formula, symmetry, system, functional, remark, result
Zr₂YF₁₁(112) slab, Ibam, "terminated by a half layer of F, with F beneath, from the bulk band edges", r²SCAN, -, electron affinity 4.32 eV
ScNiON(001) slab, P4/mmm, "NiO-terminated, with ScN beneath, from the bulk band edges", r²SCAN, -, electron affinity 3.50 eV
C₁₂H₁₀MgO₅S(11-1) slab, C2/c, "terminated by H (out of CH₃), with H, a half layer of H, C, O, CO, CH₂ (out of CH₃) and MgH₃ beneath, from the bulk band edges", r2SCAN+rVV10, -, electron affinity 1.74 eV
AgTaF₆ (silver hexafluorotantalate), P4₂/mcm, "(102)-oriented surface, F-terminated, with F and F beneath, from the bulk band edges", HSE06, -, ionization energy 9.01 eV
PdAg2S, Cmcm, "(001) surface, ending in half a plane of Pd over Ag2S", r²SCAN, -, work function 4.45 eV
Bi2TeO6, P21/c, "Cl on O's site, site 4e at 0.26 0.78 0.1", HSE06, -, transition level above valence band (+1/-1) 3.00 eV; transition level below conduction band (+1/-1) 1.92 eV
Rh₅NiMg₂B₂, P4/mbm, isolated Hf impurity, r²SCAN, it replaces Mg, heat of solution at saturation 0.32 eV; change of volume 4.1 Å³ per solute atom
AuCl, I41/amd, "interstitial H, in the growth that favours it most", r2SCAN+rVV10 with HSE06 band edges, -, formation energy with Fermi level in mid gap 1.70 eV
C₁₂H₁₄N₄O₄Zn, C2/c, -, HSE06, -, calculated layer band gap 4.99 eV
AlCoLa₃S₇(10-10) slab, P6₃, "S-terminated, with LaS beneath, from the bulk band edges", HSE06, -, electron affinity 3.52 eV
Pd(S₁₋ₓSeₓ)₂ (x = 0.25), Pbca, disordered solid solution, r2SCAN+rVV10, -, mixing energy 9.8 meV/atom; interaction parameter 0.078 eV per shared site; density 5.41 g/cm³; volume above Vegard's law 0.5 %
V₃Sr₄O₁₀, I4/mmm, -, r²SCAN, -, magnetic moment 0.18 μB per atom